gaseous Zr(OMe)2⁻, doublet, anion of: dimethoxozirconium | ωB97X-D3(BJ) | stockholder (Hirshfeld) charge on Zr: -0.20 e | Hirshfeld charge on each methoxy ligand: -0.40 e | Hirshfeld N_α − N_β for the Zr atom: 1.01 | ρ_spin(Hirshfeld) per OMe ligand: 0
amorphous InGaZnO4, Ga atom (bonded to 4 O; 3.87 Å from the defect) at an O vacancy (charge 0; the missing O was bonded to 1 In and 3 Zn; nearest metals In at 1.5 Å, Zn at 2.0 Å, Zn at 2.1 Å, Zn at 2.2 Å and Ga at 3.9 Å) | DFT (r2SCAN) (remark: such values missed their lab check; a learned potential made the glass) | ⁷¹Ga QCC (C_Q): -9.7 MHz | EFG tensor asymmetry: 0.45